Task: estimate the GFN1-xTB (tight binding) result for a neutral S-on-Mo antisite in a sheet of MoS2 (36-atom cell).
Answer: theoretical widest band gap in the vicinity of the Fermi level 0.542 eV and theoretical energy separation between the highest filled and lowest empty states 0.542 eV

Q: What does PBEsol give for the (110) surface of TaNbN2 (space group Cmc21) (4.1 Å film)?
A: The γ<sub>surf</sub> is 3.0 J/m^2.

Q: What does PBEsol give for a (110) thin film of Ca (approximately 14 Å thick, with Mg on the outermost Ca sites)?
A: The WF is 3.4 eV.

Q: What does GFN1-xTB (tight binding) give for InGaN<sub>2</sub> (space group Cm, no. 8)?
A: The Debye temperature derived from elastic moduli is 342.5 K.